Formula  Symmetry  System  observed  Theory  Remark  Result
Hf4C3  C2/m  -  -  r2SCAN+rVV10  -  net moment 0.00 μB/atom
ordered Ge0.125Si0.875O2  P3_121  -  -  DFT (r2SCAN)  -  energy of formation -2.86 eV/atom
NaCl-type yttrium arsenide  -  -  -  DFT-PBEsol  -  bulk modulus 83 GPa
Mg2HgCdS4  I-42m  (110) facet  -  DFT (r2SCAN)  -  surface energy 0.51 J/m2
LuNiGa2  Cmcm  -  -  DFT (r2SCAN)  -  density 9.55 g/cm³; energy above competing phases -43 meV/atom; cohesive energy 4.35 eV/atom; states at Fermi level 0.33 per eV per atom
LaAgZnAs2  P3m1  -  -  DD-r2SCANH with spin-orbit coupling  -  calculated band gap 0.77 eV
Li2Cu3  I4/mmm  -  -  DFT (r2SCAN)  -  width of the hyperbolic range of photon energy 0.00 eV; chroma C* 17; lightness L* 88; redness a* 5; yellowness b* 16; least plasma energy over polarisations 5.43 eV
SrGeOSe2  P2_12_12_1  (103) facet  -  r2SCAN+rVV10  -  surface energy 0.62 J/m2
CdAlSbS  R3m  -  -  strained cells' stresses (r2SCAN+rVV10)  -  longitudinal modulus, as AMSET was given it 90 GPa
HfIrCu  Pnma  -  -  DFT (r2SCAN)  -  phonon-limited resistivity at 300 K along the best direction 20.91 μΩ cm; ratio of the highest to the lowest resistivity by direction 2.48; phonon-limited resistivity at 77 K by Ziman's formula in r2SCAN 6.39 μΩ cm; rise of the phonon-limited resistivity with temperature at 300 K in r2SCAN 0.345 % per K; Drude lifetime of the electrons at 300 K in r2SCAN 8.6 fs; plasma energy in r2SCAN 4.29 eV
Ca2LaRuO6  Pc  -  -  Boltzmann equation in the hybrid HSE06  without scattering by spins  ratio of the lattice thermal conductivity in HSE06 at 300 K in the best direction to that in the worst 1.07; lattice thermal conductivity in HSE06 at 300 K in the worst direction 2.00 W/(m K); mean lattice thermal conductivity at 300 K by the Boltzmann equation in HSE06 2.09 W/(m K)
Mn3Co  Cmcm  -  -  DFT (r2SCAN)  -  density 7.21 g/cm³; energy above competing phases 64 meV/atom; cohesive energy 3.71 eV/atom; states at Fermi level 0.46 per eV per atom
CoAl4  Cmmm  -  -  DFT (r2SCAN)  -  volume 14.9 Å³/atom
yttrium orthovanadate (YVO4)  I4_1/amd  -  -  DFT (r2SCAN)  -  lattice thermal conductivity in its best direction at 600 K by the Boltzmann equation in r2SCAN 5.49 W/(m K)
Mn2Ga3  P4/m  -  -  DFT (r2SCAN)  -  shear modulus 58 GPa; Young's modulus 143 GPa
Cu3NbTe2Se2  Cmm2  -  -  DFT (r2SCAN)  -  lattice thermal conductivity along a at 300 K by the Boltzmann equation in r2SCAN 4.98 W/(m K); lattice thermal conductivity along b at 300 K by the Boltzmann equation in r2SCAN 4.93 W/(m K); lattice thermal conductivity along c at 300 K by the Boltzmann equation in r2SCAN 4.60 W/(m K); free path beyond which half of the heat is carried at 300 K by the Boltzmann equation in r2SCAN 76.0 nm; mean lattice thermal conductivity with one isotope of each element at 300 K by the Boltzmann equation in r2SCAN 4.91 W/(m K); share of the heat-carrying phonons' scattering that is by four-phonon collisions at 300 K by the Boltzmann equation in r2SCAN 8.7 %
Th4C3  R-3m  -  -  r2SCAN+rVV10  -  density 10.52 g/cm³; energy above competing phases 14 meV/atom; cohesive energy 7.31 eV/atom; states at Fermi level 0.62 per eV per atom
MgZn2Se3  Imm2  -  -  r2SCAN+rVV10  -  energy of formation -1.02 eV/atom
ordered Mg0.5Cd0.5Te  I-42d  -  -  r2SCAN+rVV10  -  bulk modulus 40 GPa
B20 ruthenium monosilicide  -  -  RuSi (phase not stated): formation enthalpy = -67 kJ/mol (298 K)  DFT (r2SCAN)  -  energy of formation -0.66 eV/atom
Mg2ZnS3  Cmc2_1  temperature: 300, grain: 20  -  hybrid DFT (HSE06)  -  lattice thermal conductivity in its best direction at 300 K by the Boltzmann equation in HSE06 15.79 W/(m K); mean lattice thermal conductivity with one isotope of each element at 300 K by the Boltzmann equation in HSE06 14.73 W/(m K); share of the heat-carrying phonons' scattering that is by four-phonon collisions at 300 K by the Boltzmann equation in HSE06 9.1 %; free path beyond which half of the heat is carried at 300 K by the Boltzmann equation in HSE06 103.2 nm; lattice thermal conductivity along a at 300 K by the Boltzmann equation in HSE06 12.89 W/(m K); lattice thermal conductivity along b at 300 K by the Boltzmann equation in HSE06 13.74 W/(m K)
MnPd3O6  Cmmm  -  -  r2SCAN+U  -  volume 11.2 Å³/atom
Ti2SnO5  Pmmn  -  -  hybrid DFT (HSE06)  -  energy of formation -2.60 eV/atom
beta-diniobium nitride  -  -  Nb2N (phase not stated): density = 8.31 g/cm³ (X-ray)  DFT (r2SCAN)  -  density 8.21 g/cm³; energy above competing phases -149 meV/atom; cohesive energy 6.94 eV/atom; states at Fermi level 0.37 per eV per atom